First-principles data

Crystal; Space group; Case; Theory; Remark; Result
W4S4TeSe3; Cm; -; r2SCAN+D3(BJ); -; me* 0.41 m₀
RuCu5; Pm; -; DFT-HSE06; -; cell volume per atom 12 Å³ per atom
V2Sn3Se10; C2/m; atomically thin sheet, 1-layer slab; DFT (LDA); -; computed energy gap 0.0 eV
FeCoB; Ima2; -; DFT-PBEsol; -; cell volume per atom 9 Å³ per atom
SrFeO6I; P312; -; PET-OMat-S (machine-learned potential); not the ground state; "single-crystal elastic constant C44 37.79 GPa; ν (Hill average) 0.292; vL (polycrystal) 5.538 km s⁻¹; isotropic aggregate VS 3.003 km s⁻¹; θD from elastic constants 410.4 K"
ZnFePO5; P-1; neutral O vacancy (site 4 of 5), 32-atom cell; DFT-r2SCAN; -; "total magnetic moment per cell 0.000 μ_B; highest spin moment of any atom 3.929 μ_B"
Ni3Ag6Sb2; C2/m; -; DFT-PBEsol; -; formation energy 0.1 eV atom⁻¹
Zr4Nb2C3N3; C2/m; neutral antisite carbon on the nitrogen sublattice (site 1 of 2), pure-element reservoirs, 36-atom supercell; DFT-HSE06; doubtful: it includes the strain energy of another functional's geometry; formation enthalpy 1.7 eV